First-principles data

With r2SCAN+U, we obtain for Mn2FeCr3O8 (R-3m) a formation energy from the elements of -2.2 eV/atom.
Calculations on a (10-12) slab of Zr5Al3N (P6_3/mcm, hexagonal) with r²SCAN yield an E_vac − E_F of 4.0 eV.
Calculations on Ba2S3 (I41md) with r2SCAN+rVV10 yield an elastic shear modulus of 18 GPa and a Young's modulus E of 46 GPa.
Calculations on Gd2CoOs3Ge4 (P-4m2, tetragonal) with r²SCAN yield a bulk modulus K of 150 GPa.
Calculations on Ni4Ir3 (I4/mmm, tetragonal) with r²SCAN yield a formation energy from the elements of 0.1 eV/atom.
With r2SCAN+DMFT at 600 K with a fixed double counting, we obtain for VFeCoGa (F-43m) a spectral weight on magnetic ions normalised to the total at the poorer edge of the DMFT energy gap, assigned 0 if there is no gap or a broad band sets it of 0.00 %.
With r²SCAN, we obtain for crednerite CuMnO2 a magnetic moment per atom of 0.0 Bohr magnetons per atom.
With diffusion Monte Carlo on cohesion (with LDA's fixed nodes), we obtain for β-Na2S2 an atomisation energy per atom calculated with diffusion QMC of 3.06 eV/atom.